| compound | symmetry | system | method | remark | result |
|---|---|---|---|---|---|
| cubic ScHfPt2 | #225 | (110) face | r2SCAN meta-GGA | - | specific surface energy 1.3 J/m² |
| monoclinic LuBiS3 | #12 | (001) face | band alignment in G0W0 (on r²SCAN's bands) | - | ionisation potential of the most stable crystal face from one-shot GW 7.57 eV; G0W0 electron affinity 4.96 eV |
| rhombohedral Gd14Cu13AuO42 | #148 | - | r2SCAN meta-GGA | - | calculated E_gap 0.2 eV |
| trigonal BaSe3S4 | #143 | - | r²SCAN+rVV10 | - | cell volume per atom 28 Å^3/atom |
| tetragonal KBeVO4 | #82 | - | r2SCAN meta-GGA | - | enthalpy of formation -2.7 eV/atom |
| tetragonal FeNi2Zn | #139 | - | r2SCAN meta-GGA | - | enthalpy of formation -0.2 eV/atom |
| cubic IrGaGe | #216 | (111) face | learned potential, on a structure that it relaxed and DFT didn't | - | MLIP adsorption energy of CO at the MLIP-relaxed geometry, without DFT relaxation -1.27 eV |
| orthorhombic TiWN2 | #62 | - | r2SCAN meta-GGA | - | density 11.13 g/cm^3; ΔE vs. competing phases 106 meV atom⁻¹; energy of cohesion 6.66 eV/atom; Fermi-level density of states 0.15 per eV per atom |
| Bi3RuNb12O36 | Pm | - | HSE06 hybrid DFT | - | calculated E_gap 2.6 eV |
| monoclinic Cs12Ag6Bi5AuCl36 | #12 | - | r2SCAN meta-GGA | - | smallest principal value of the conduction-band effective mass tensor 5.31 m₀; heaviest principal electron mass 35.26 m₀; CB to CB+1 separation ΔE at the CBM k-point 1.97 eV; smallest splitting between the lowest and next conduction bands near the conduction band minimum 1.81 eV; absolute CBM offset between spin channels 0.00 eV; minimum eigenvalue of the hole effective-mass tensor 0.40 m₀ |
| tetragonal CaPbCdF6 | #129 | - | r²SCAN+rVV10 | - | bulk modulus B 95 GPa |
| rhombohedral Ti6TaRu7 | #148 | (14-50) face | r2SCAN meta-GGA | - | specific surface energy 2.7 J/m² |
| tetragonal PdGe | #129 | - | DFT (PBEsol) | - | density 9.68 g/cm^3; ΔE vs. competing phases 48 meV atom⁻¹; Fermi-level density of states 0.19 per eV per atom |
| C2O5F2 | P41212 | - | r²SCAN+rVV10 | - | shear modulus G 10 GPa; tensile modulus 25 GPa |
| NiMnIn2O6 | P21/c | (112) surface, on: anion | r²SCAN+U | - | anion-site hydrogen adsorption energy ΔE_ads -1.99 eV |
| monoclinic KCa7YCu7F32 | #3 | - | r²SCAN+U | - | cell volume per atom 13 Å^3/atom |
| BiScO3 | R3c | (01-12) surface | r2SCAN meta-GGA | - | specific surface energy 0.8 J/m² |
| tetragonal Ru2AlSi2 | #123 | (103) face | r2SCAN meta-GGA | - | specific surface energy 2.1 J/m² |
| Ag12AuV11F72 | P2/m | - | r2SCAN meta-GGA | - | density 3.99 g/cm^3; ΔE vs. competing phases 13 meV atom⁻¹; energy of cohesion 4.02 eV/atom |
| monoclinic Ta14W6AsS39 | #6 | - | r²SCAN+rVV10 | - | enthalpy of formation -1.1 eV/atom |
| tetragonal Mn3FeCo4 | #123 | (104) face | r2SCAN meta-GGA | - | E_vac − E_F 4.4 eV |
| CdZn3O4 | Pmn21 | - | r²SCAN+rVV10 | - | cell volume per atom 13 Å^3/atom |
| hexagonal Ru8B3 | #194 | slab: large | r2SCAN meta-GGA | −1.36 eV on another face | energy of nitrogen adsorption with the regularized-restored SCAN (r²SCAN) functional -0.92 eV |
| monoclinic TiWO2(PO4)2 | #4 | - | r²SCAN+U | - | shear modulus G 58 GPa; tensile modulus 132 GPa |
| cubic CaZr20Nb6N27 | #225 | - | DFT (PBEsol) | - | shear modulus G 165 GPa; tensile modulus 412 GPa |
| monoclinic ordered GaSb0.2As0.8 | #4 | (20-1) face | r²SCAN+rVV10 | - | E_vac − E_VBM 5.0 eV |
| monoclinic MgRhSn2 | #12 | (010) face | r2SCAN meta-GGA | - | specific surface energy 0.9 J/m² |
| hexagonal Nb2Mo7C6O2N2 | #194 | - | r2SCAN meta-GGA | - | magnetization M 0.0 μB/atom |
| Li2BeSi2Te2Se4 | Fdd2 | - | r²SCANh | - | magnetization M 0.0 μB/atom |
| tetragonal Mg2RhCuSb2 | #115 | neutral Mg vacancy defect (VMg), Mg-rich | r2SCAN meta-GGA | - | defect formation enthalpy ΔH_f 1.9 eV |
| tetragonal Cd2HfO4 | #91 | - | r2SCAN meta-GGA | - | magnetization M 0.0 μB/atom |
| trigonal Na4Li3Ag2Mg3Te8 | #156 | neutral Na vacancy defect (VNa), Na-rich | r2SCAN meta-GGA | - | defect formation enthalpy ΔH_f 2.8 eV |